{"formula": "Pd₂La₃O₇", "sg": "I4/mmm", "xc": "HSE06", "calculated band gap [eV]": 0.00}
{"formula": "C26H8F4N4S2", "sg": "P21/c", "xc": "rVV10", "calculated band gap [eV]": 0.26}
{"formula": "BiCdAsO₅", "sg": "P1̄", "xc": "HSE06", "remark": "doubtful: the k-points may have missed a band edge, or a crossing of bands", "calculated band gap [eV]": 4.40}
{"formula": "InAlPSb", "sg": "P-4m2", "xc": "WC", "calculated band gap [eV]": 0.29}
{"formula": "Zn₄Li₁₀O₉", "sg": "P4₂/nmc", "case": "+1.5% biaxial strain in the (001) plane", "xc": "SG4", "calculated band gap [eV]": 2.30}
{"formula": "PbZnCu₂Te₄", "sg": "Aem2", "case": "on the lattice of Cu2ZnGeTe4", "xc": "r2SCAN", "calculated band gap [eV]": 0.00}
{"formula": "ordered Hf₀.₅Zr₀.₅WC₂", "sg": "P2/m", "xc": "PBEsol", "calculated band gap [eV]": 0.00}
{"formula": "Zr₂TiN", "sg": "Immm", "xc": "AM05", "calculated band gap [eV]": 0.00}
{"formula": "Sn₂CuAu₇Ag", "sg": "Cm", "case": "-2.25% uniaxial strain along [100], other dimensions held", "xc": "PBEsol", "calculated band gap [eV]": 0.00}
{"formula": "Co8Pt", "sg": "I4/mmm", "case": "on the lattice of Co8Ni", "xc": "r2SCAN", "calculated band gap [eV]": 0.00}
{"formula": "Mn2Au5", "sg": "C2/m", "case": "no spin", "xc": "TPSS", "calculated band gap [eV]": 0.00}
{"formula": "Ca3Mg2Ge4", "sg": "C2/m", "xc": "WC", "calculated band gap [eV]": 0.00}